Calculated properties

When one impact of a neutral 35 eV Ar atom on clean Si(100)-p(2×2) asymmetric-dimer surface after addition of 13.5 F/nm² (incident normal to the surface, aimed at a point 0.1 Å from the highest Si atom, on a line 1.30 Å from F 0.8 Å above the top and 1.50 Å from F 0.6 Å above the top, slab at 0 K, depths below the host's highest atom, with negative values above it) is calculated with r²SCAN molecular dynamics (remark: one trajectory, not a mean), the distance from the projectile to the nearest atom at 53 fs is 2.68 Å, the distance from the projectile to the nearest atom at 73.4 fs is 2.53 Å, the distance from the projectile to the nearest atom at 92.7 fs is 2.84 Å and the distance from the projectile to the nearest atom at 111.5 fs is 3.32 Å.

We ran r²SCAN+rVV10 on the band of the Hf-O stretch of O bonded to B and Hf (one mode per cell) at the reacting site after the step B-O-H* + HfCl4 → B-O-HfCl3* + HCl (earlier: BCl3 binds at O-H and loses Cl as HCl, then H2O replaces the grafted group's Cl with OH, releasing HCl (twice)) on α-cristobalite SiO$_{2}$(101) slab bearing 4.9 single silanols (≡Si-OH) per square nanometer of surface (lateral cell size 1.6 nm²) (remark: the product may have lower forms) and found that its mean bond length ⟨r⟩ of the stretching bonds is 2.057 Å and its Cartesian interatomic force constant along the bond is 10.6 eV/Å².

We ran r2SCAN on Ti diffusion along the Σ5(210)[001] STGB in fcc Cu (remark: this method missed its lab check; may depend on the cell's width) and found that its Ti_Cu–V_Cu pair migration barrier along [1-20] is 1.66 eV.

We ran r²SCAN ΔSCF on an In atom (neighbours O at 2.07, 2.11, 2.18 and 2.21 Å; H at 1.98 Å; nearest metal In at 3.26 Å; 1.98 Å from the defect) at an O vacancy holding one H (charge -1; as H on metal; the missing O was bonded to 4 In; nearest metals In at 1.8 Å, In at 2.1 Å, In at 2.5 Å, In at 2.5 Å and Ga at 3.4 Å) in a-In–Ga–Zn–O with cation ratio In:Ga:Zn = 4:1:1 (remark: not checked against measurements; a learned potential made the glass; it may ionize in a larger cell; metals trap two of the electrons, and in HSE06 such forms are almost never as stable as charge +1; without the cell's charged background, about 0.2 eV higher per unit of positive charge) and found that its In 3d chemical shift in binding energy, referenced to the average of all In sites in the defect-free film is 0.25 eV.

We ran HSE06 ΔSCF on r²SCAN geometries on an O atom (neighbours Zn at 1.91 Å (which has 4 O), Zn at 1.91 Å (4 O), In at 2.02 Å (5 O)) in a-In–Ga–Zn–O with cation ratio In:Ga:Zn = 2:1:3 (pristine, quenched model 5) (remark: not checked against measurements; a learned potential made the glass) and found that its O 1s chemical shift in binding energy, referenced to the average of all O sites in the defect-free film is -0.60 eV.

We ran HSE06 on a potassium substitutional on aluminum in tetragonal Al$_{2}$SbAs in #115 (chemically ordered alloy) (remark: spin-orbit coupling matters here, and is left out; a charge may not be stable) and found that its trap level E$_{t}$ − E$_{v}$ (0/+) is 0.38 eV, its trap depth E$_{c}$ − E$_{t}$ (0/+) is 0.96 eV, its trap level E$_{t}$ − E$_{v}$ (-/0) is 0.56 eV and its trap depth E$_{c}$ − E$_{t}$ (-/0) is 0.78 eV.

When the reaction ZnEt* → Zn* + Et* (further dissociation; following ZnEt2 → ZnEt* + Et*; the grafted Zn is bonded to two O of the surface) on clean TiO$_{2}$ anatase (101) (1.16 nm² slab cell) is calculated with RPBE//r²SCAN+rVV10 (remark: not checked against measurements; a lower path may exist), the energy barrier is 1.80 eV and the reverse reaction barrier is 0.04 eV.

We ran LDA on t-phase HfO$_{2}$ (P42/nmc) with 6.25% Lu (cation-site basis) and 1.56% compensating O vacancies (O-site basis) (lattice-matched to the polar phase's (111) plane under +2% biaxial strain, own minimum-energy orientation, cation disorder from a single Hf$_{30}$Lu$_{2}$O$_{63}$ SQS) (remark: the same calculation in r2SCAN+rVV10 missed its lab check; the tetragonal cell is distorted, and is tetragonal only on average) and found that its relative energy with respect to the ferroelectric Pca2_1 film is 11.8 meV per formula unit.

We ran RPBE on r²SCAN geometries on Zr interstitial in a-Ni$_{50}$Ta$_{50}$ (optimized from starting points in the largest free-volume pockets, avg. over sites) (remark: not checked against measurements; a learned potential made the glass) and found that its insertion energy relative to bulk Zr is 0.62 eV and its E$_{sol}$ at the saddle point of the easiest hop, referenced to bulk Zr is 2.16 eV.

When a gallium substitutional on silicon in cubic trimolybdenum silicide in #223 is calculated with optB86b-vdW on r²SCAN geometries (remark: not checked against measurements), the solution energy of Ga relative to bulk Ga and bulk Si is 0.53 eV.

When H$_{2}$* on Cl-precovered Mo(321), 7.2 Cl nm⁻² (simulation cell of 1.11 nm² in the surface plane) is calculated with optB88-vdW//rev-vdW-DF2 (remark: the same calculation in rev-vdW-DF2 missed its lab check on clean surfaces; it may split as it lands), the shift in adsorption energy vs. the clean surface (positive if weaker) is 0.23 eV.

When the reaction In-O + NH3 → In-NH2 + H-O of one molecule with one In-O bond in InGaZnO$_{4}$ glass (arithmetic mean across 3 typical bonds) is calculated with rev-vdW-DF2 on r²SCAN+rVV10 geometries (remark: the same calculation in r2SCAN+rVV10 missed its lab check on reaction energies; a learned potential made the glass; the search is unsure in glasses with a metal; at some sites the attacked bond doesn't fully break), the overall reaction energy from the free gas molecule and guest-free glass to the product (negative if downhill) is 1.76 eV.

We ran r2SCAN on Si impurity at the bcc W Σ7 (321)[-111] symmetric tilt GB (on the W site under the strongest compression, 1 solute/0.94 nm²) (remark: this method missed its lab check) and found that its E$_{seg}$ relative to a substitutional site in bulk W (negative if bound) is -1.31 eV.

When gaseous BMe2(hfac) (name: (hexafluoroacetylacetonato)dimethylborane) is calculated with G0W0@ωB97X-D3(BJ)//ωB97X-D3(BJ), the binding energy of occupied level 7, counted from the highest, with levels of like energy grouped is 14.2 eV, the binding energy of occupied level 8, counted from the highest, with levels of like energy grouped is 14.4 eV, the binding energy of occupied level 9, counted from the highest, with levels of like energy grouped is 15.0 eV, the binding energy of occupied level 10, counted from the highest, with levels of like energy grouped is 15.6 eV, the binding energy of occupied level 11, counted from the highest, with levels of like energy grouped is 16.0 eV and the binding energy of occupied level 12, counted from the highest, with levels of like energy grouped is 16.5 eV.

When the germanium–nitrogen complex (Ge$_\text{La}$–N$_\text{O}$) in hexagonal lanthanum oxide in #164 (charge +3, spin 1/2, on the O site with 4 La at a mean 2.39 Å, about C1 symmetry, nucleus: Ge with 3 O at 1.75 to 1.77 Å and 1 N at 1.91 Å, part of the defect, 1.91 Å from the atom with the most spin) is calculated with HSE06 (remark: the isotropic part lacks core polarization), the smallest-magnitude principal value of the ⁷³Ge hyperfine tensor is 16.1 MHz, the intermediate-magnitude principal value of the ⁷³Ge hyperfine tensor is 17.2 MHz and the germanium-73 hyperfine interaction along the principal axis of strongest coupling is 18.5 MHz.

When the band of the rock of CH3 bonded to N (the 2nd highest in wavenumber of 3 such; 3 modes per cell) at the reacting site after the step O-H* + Hf(NMe2)4 → O-Hf(NMe2)3* + HNMe2 on OH/H-terminated AlN(10-10) (one OH on each surface Al, one H on each surface N) (lateral cell size 0.9 nm²) is calculated with r²SCAN+rVV10 (remark: noisy force constants; the product may have lower forms), the mean harmonic wavenumber weighted by IR intensity is 1146 cm^-1 and the harmonic band position after H → D exchange is 922 cm^-1.

We ran DD-r²SCAN on the beryllium–silicon complex (Be$_\text{In}$–Si$_\text{In}$) in zinc-blende indium phosphide in #216 (lowest-energy structure taken separately for each charge) and found that its algebraically smallest eigenvalue of P$_{ij}$, the elastic dipole tensor, in the 0 charge state (positive if the crystal expands) is -18.3 eV, its middle principal value of the elastic dipole tensor P$_{ij}$ at q = 0 (positive = expands the crystal) is -18.2 eV and its largest principal value of the elastic dipole tensor in charge state 0 (positive for lattice expansion) is -17.6 eV.

When chromium in an interstitial position in cubic strontium titanate is calculated with DD-RSH-CAM (remark: a lower state may be missing; a further charge may be stable; this method missed its lab check), the maximum stable charge state is 5 e and the lower limit of the stable charge states is 0.00 e.

We ran PBEsol on ordered As-for-Ge substitution (1 per 16 Ge sites) in germanium in #227 (neutral Ge$_{15}$As supercell, space group F-43m, uniaxial tension along [111], all other stress components relaxed) (remark: not checked against measurements; earlier instabilities weren't tested) and found that its ideal tensile strength σ$_{ideal}$ at the first Cauchy stress maximum is 12.0 GPa, its engineering strain at the peak of the tensile stress–strain curve is 18.6 % and its solute-induced relative change in the host's ideal strength in tension is -11.4 %.

We ran PBE0-D3(BJ)/SMD//B3LYP-D4 with no outer waters on the aqueous ligand substitution [Ti(C$_{2}$O$_{4}$)(OH)$_{2}$(H$_{2}$O)$_{2}$] + C$_{2}$H$_{2}$O$_{4}$ → [Ti(C$_{2}$O$_{4}$)$_{2}$(H$_{2}$O)$_{3}$] + H$_{2}$O (ligand, in any protonation state: oxalate) (remark: not checked against measurements, and ωB97M-V/SMD's mean absolute error on binding constants is 9.3 log units) and found that its log K$_{eq}$ at 25 °C is -1.7.

When Mn at the Rh/TaN coincidence phase boundary, (111) plane of Rh against the N-terminated (0001) plane of WC-type TaN (substituting on the most open Rh site, one solute atom per 1.00 nm², matched at 16:13 surface cells, rotated by 13.9°, TaN strained by 1.5% and 1.5%) is calculated with r2SCAN (remark: not checked against measurements; an idealized interface, with no sites tried inside the TaN), the E$_{seg}$ relative to a substitutional site in bulk Rh (negative if bound) is -0.09 eV.

When the bond-breaking step H$_{2}$O* → OH* + H* on fluorine-precovered iridium (211), 14.6 F nm⁻² (simulation cell of 1.09 nm² in the surface plane) is calculated with rev-vdW-DF2 (remark: this method missed its lab check on clean surfaces' barriers; the layer rearranges into a lower form than its reference; the layer rearranges into a higher form than its reference, and a lower one may exist; the layer has a lower arrangement that the search missed; the barrier may be too high, as the path starts above the reactants' lowest state), the E$_{a}$,rev (from separately adsorbed products) is 0.78 eV.

When the yttrium–zinc complex (Y$_\text{Al}$–Zn$_\text{Al}$) in α-alumina in #167 (charge +1, spin 1, about C1 symmetry, nucleus: O with 3 Al at 1.89 to 2.11 Å, with the most spin) is calculated with HSE06, the p-orbital spin population in the atom's PAW sphere is 0.610 electrons.

When the gas-phase dissociative ionization e⁻ + AlH(NMe2)2 → AlH(NMe2) + NMe2⁺ (rearranged) + 2 e⁻ is calculated with CCSD(T)//ωB97X-D3(BJ) (remark: not checked against measurements), the thermodynamic threshold (T = 0 K) is 9.70 eV.

We ran HSE06 ΔSCF on r²SCAN+rVV10 geometries on an N atom (in C4H12GaN2; bonded to 2 C and Ga, and to Zn of the surface) of the adsorbed product of the step O-H* + Ga(NMe2)3 → O-Ga(NMe2)2* + HNMe2 on hydroxyl-terminated wurtzite ZnO(0001) with bridging OH at a surface density of 5.6 nm⁻² (adsorption density 0.92 nm⁻²) (remark: its lab check passed, but had no case like this; the slab has an unscreened polarization field; the slab's own field lowers the top's lines by roughly 0.2 eV against the substrate's; the product may have lower forms) and found that its N 1s BE (vs. E$_{vac}$ of the adsorbate-free surface, one-point calibration to experiment) is 401.68 eV.

We ran rev-vdW-DF2 on CHOH* → CH* + OH* on HfSi(210) (Si-term., b < c < a) and found that its r(C···O) of the scissile bond in the transition structure is 1.85 Å, its rigid-slab imaginary frequency at the first-order saddle point, given as a positive number is 394 cm^-1, its Bader charge on the adsorbate in the transition state (net) is -1.40 e and its zero-point vibrational energy correction to the forward reaction barrier is -0.06 eV.

We ran RPBE on Mg diffusion along the Σ5(210)[001] STGB in fcc Rh (remark: the same calculation in r2SCAN missed its lab check) and found that its substitutional Mg energy relative to the most stable Mg site there is 0.00 eV, its substitutional magnesium–rhodium vacancy pair energy relative to the most stable magnesium state there is 0.51 eV and its Mg interstitial(cy) energy relative to the Mg ground-state configuration there is 0.99 eV.

We ran r²SCAN ΔSCF on r²SCAN+rVV10 geometries on a surface Hf atom (bonded to 6 O, and to N of the adsorbate; 0.9 Å below the adsorbate-free surface's top heavy atom; one of 3 alike) beside the adsorbed product of the step Ta(NMe2)5 → Ta(NMe2)4* + NMe2* on clean m-HfO$_{2}$(-111) (adsorption density 0.76 nm⁻²) (remark: its lab check passed, but had no case like this; its calibration, in a metal, may not carry over; the product may have lower forms; less sure for a transition metal in a compound) and found that its Hf 4f7/2 BE (vs. E$_{vac}$ of the adsorbate-free surface, one-point calibration to experiment) is 21.54 eV.

We ran PBEsol on HSE06 geometries on the fluorine–niobium complex (F$_\text{O}$–Nb$_\text{Zr}$) in monoclinic zirconia (charge +1, spin 1/2, on the O site with 3 Zr at a mean 2.09 Å, about C1 symmetry, nucleus: Zr with 7 O at 2.05 to 2.31 Å, 3.5 Å from the atom with the most spin) (remark: not checked against measurements) and found that its ⁹¹Zr quadrupole coupling constant C$_{Q}$ is -27.3 MHz.

We ran r2SCAN on B on Ga's site next to Li on Ga's site in wurtzite GaN in P63mc (charge -1, C1 symmetry, atom: the defect's B, with 4 N as neighbours) and found that its largest eigenvalue of the on-site force-constant matrix (all other atoms held fixed) is 17.8 eV/Å², its second-largest eigenvalue of the single-atom Hessian (all other atoms frozen) is 15.9 eV/Å² and its on-site force constant along the softest direction (all other atoms fixed) is 13.6 eV/Å².

When boron in an interstitial position in sphalerite (zinc sulfide) (under the most favourable growth conditions for the dopant, Δμ_B = -0.04 eV relative to the elemental phase) is calculated with r²SCAN with HSE06 band edges (remark: a lower state may be missing; an unsure finite-size correction; not checked against measurements), the defect formation energy ΔH$_{D}$,q (q = +3, E$_{F}$ = E$_{V}$) is -0.09 eV.

When CH3CHNCH3 adsorbed on Al/Cu-terminated θ-CuAl2(101) is calculated with rev-vdW-DF2 (remark: this method missed its lab check on binding energies), the adsorption free energy in the harmonic approximation at 200 °C and 10 Pa is 0.06 eV, the adsorption free energy in the harmonic approximation at 300 °C and 10 Pa is 0.35 eV and the adsorption free energy in the harmonic approximation at 400 °C and 10 Pa is 0.63 eV.